Calculated properties

With MACE-MPA-0 (machine-learned potential), we obtain for Cu₆Ag₆Ru₃Co (No. 6) a polycrystalline transverse sound velocity of 2.162 km/s and a θD from elastic constants of 295.2 K.

With HSE06, we obtain for Ga₅Co₄Rh (No. 123) a magnetization M of 0.34 μ_B/atom.

Calculations on a neutral Ta-on-Nb antisite in TaNb4Si3 (C2/c) (32-atom cell) with PBEsol yield a density of states within about 0.4 eV of the Fermi energy of 0.547 states/eV per atom.

With rev-vdW-DF2, we obtain for a 2D form of PtSSe (No. 164) (1 layer) (remark: doubtful) an ionization energy of 5.83 eV.

With HSE06+D3(BJ), we obtain for a 2D form of UB₂O₆ (No. 5) (3 layers) a computed smallest direct gap of 4.721 eV.

Calculations on ZrW2MoSe5S3 (Pm) with HSE06+D3(BJ) yield a computed bandgap energy of 0.00 eV.

With r2SCAN+D3(BJ), we obtain for a 2D form of PbAgI₃ (No. 36) (2 layers) a computed smallest direct gap of 2.679 eV.

Calculations on Cd3Hg2ZnS6 (P3m1) with HSE06 yield a computed largest energy gap near the Fermi level of 1.303 eV and a computed HOMO-LUMO gap of 1.303 eV.

With EAM (force field), we obtain for Al₆Pt₉Pd (No. 6) (far pair) an energy of the pair relative to the two isolated defects of 0.018 eV.

Calculations on CrFrSe₂ (No. 160) with optPBE-vdW yield a maximum local spin moment of 3.065 Bohr magnetons.

Calculations on Sn substituting for Bi in Mg2YBiO6 (R3) (1 in 4) with r2SCAN yield a total spin moment per cell of 1 Bohr magnetons and a maximum local spin moment of 0.174 Bohr magnetons.

With r2SCAN, we obtain for a neutral Ge-on-Si antisite (next to 4 Si) in SnGe2Si5 (P-42m) (32-atom cell) an average outward breathing displacement of the defect's nearest neighbours of 0.039 angstrom and a largest displacement magnitude among host-lattice atoms of 0.039 angstrom.

Calculations on CdSnO2 (P1) with GAM yield a computed largest energy gap near the Fermi level of 1.149 eV and a computed HOMO-LUMO gap of 1.149 eV.

Calculations on Cr-site W (WCr) in CrNbN (No. 129) (1 in 8) with PBEsol yield a density of states within about 0.4 eV of the Fermi energy of 0.383 states/eV per atom.

With PBEsol, we obtain for ScSeS(100) surface (No. 2) (11.2 Å film) (remark: doubtful: the k-mesh, or the interpolation on it, may be too coarse) a WF of 4.73 eV.

Calculations on neutral Ge on the Se site (GeSe) (site 3 of 5) in ordered GeS₀.₁₂₅Se₀.₈₇₅ (No. 8) (32-atom cell, from the pure elements) with rVV10 yield a formation enthalpy of 2.05 eV.

Calculations on PdMnTe₂ (No. 160) with HSE06 (remark: doubtful: it includes the strain energy of another functional's geometry) yield a ΔHf of -0.44 eV per atom.

Calculations on ordered InP₀.₅As₀.₅(010) surface (No. 8) (8.5 Å film) with PBEsol yield an ionization energy of 5.08 eV.

With LDA, we obtain for Pt₂RhRu₅(112̄0) surface (No. 156) (6.8 Å film) a density of states within about 0.2 eV of the Fermi energy of 1.401 states/eV per atom.

With PBEsol, we obtain for Pd₉CrTa₂ (No. 123) an a-axis length of 3.903 angstrom and a c of 11.68 angstrom.

Calculations on ordered Hg₀.₄Zn₀.₆S (No. 44) with PBEsol yield a softest optical mode frequency at q = 0 (negative if unstable) of 24.77 1/cm.

Calculations on a slab model of the (100) surface of Al₂IrTi (about 8 Å thick, with Si for the outermost Al) with r2SCAN yield a computed bandgap energy of 0.00 eV.

With BEEF-vdW, we obtain for a 2D form of ordered HfSe₁.₂Te₀.₈ an ionization energy of 5.17 eV.

With PBEsol, we obtain for Hf4PtPd (P4/mmm) a c33 of 183.8 GPa, a c44 of 86.38 GPa and a Poisson's ratio νH in the Hill approximation of 0.310.

Calculations on a neutral I vacancy (3-fold site) in EuI2 (Pbca) (24-atom cell) with r2SCAN yield a total spin moment per cell of 57 Bohr magnetons and a maximum local spin moment of 7.061 Bohr magnetons.

Calculations on La₂InScSe₆ (No. 6) with HSE06 yield a crystallographic density Dx of 5.380 g/cm^3, an average distance from each atom to its closest neighbor of 2.718 angstrom, an a-axis length of 6.190 angstrom, a lattice parameter b of 4.309 angstrom, a c of 10.55 angstrom and a cell angle beta (conventional cell) of 90.69 °.

Calculations on Sn₆Co₆Ti (No. 191) with PBEsol yield a density of states within about 0.4 eV of the Fermi energy of 1.052 states/eV per atom, a DOS spin polarization near EF of 2.45 %, a Voigt–Reuss–Hill shear modulus of 81.42 GPa, an E_Hill of 208.1 GPa, a c11 of 264.6 GPa and a c12 of 94.12 GPa.

With r2SCAN, we obtain for Mn-site As (AsMn) in MnN (No. 139) (1 in 16) a ΔE_sub of 3.65 eV.

With MS-B86bl, we obtain for the (010) surface of InAl4As3Sb2 (Cm) (8.4 Å film) a conduction band minimum below the vacuum level of 3.95 eV.

With optPBE-vdW, we obtain for ZnCoLa(101̄0) surface (No. 189) (6.1 Å film) (remark: doubtful) a density of states within about 0.2 eV of the Fermi energy of 0.725 states/eV per atom.

Calculations on Rh₂AsBi (No. 14) with PET-OMat-S (machine-learned potential) yield a softest optical mode frequency at q = 0 (negative if unstable) of 54.58 1/cm.

With PBEsol, we obtain for neutral Pt on the Sc site (PtSc) in Al₃Pt₄Sc (No. 166) (32-atom cell) a density of states within about 0.4 eV of the Fermi energy of 0.321 states/eV per atom.